When GaInCdO4 (Imma, #74) (under biaxial strain of -1.5% in the (100) plane) is calculated with HSE06@PBE, the theoretical minimum direct band gap is 2.478 eV.